First-principles data

r²SCAN+rVV10 predicts that the ligand transfer O* + SO2Cl2 → O-SO2Cl* + Cl*, which hands Cl to a top Zn atom (originally bonded to 3 O) on bare wz-ZnO(101̄0) (surface unit cell of 1.34 nm²) has a r(Cl-Zn) at the TS, bond formed of 2.77 Å, a r(S-O) at the TS, bond formed of 2.23 Å, a S-Cl separation at the saddle point (bond broken in the reaction) of 2.14 Å and a lower limit of the imaginary vibrational frequency at the transition state of 104 cm⁻¹.